Calculated properties

At the HSE06 hybrid DFT level, the H-N pair (H_i–N_O) in MgO (Fm-3m, No. 225) (Q = +1, S = 1/2, point group ~Cs) shows a net spin on all the H atoms of 0.04 electrons, a net spin on all the Mg atoms of 0.02 electrons, a net spin on all the N atoms of 0.69 electrons and a net spin on all the O atoms of 0.25 electrons.
According to HSE06 hybrid DFT, the H-Zr pair (H_i–Zr_Hf) in baddeleyite-type HfO2 (defect charge 0, electron spin 1/2, point symmetry ~C1) (remark: this charge is never the stable one) has a net spin on all the H atoms of 0.01 electrons, a net spin on all the Hf atoms of 0.20 electrons, a net spin on all the O atoms of 0.30 electrons and a net spin on all the Zr atoms of 0.48 electrons.
According to DD-PBE0 on HSE06 geometries, Sr on La's site next to interstitial H in hexagonal La2O3 (P-3m1) (charge -1, spin 1/2, about Cs symmetry) (remark: this charge is never the stable one) has a net spin on all the H atoms of 0.65 electrons, a net spin on all the La atoms of 0.01 electrons, a net spin on all the O atoms of 0.35 electrons and a net spin on all the Sr atoms of 0.00 electrons.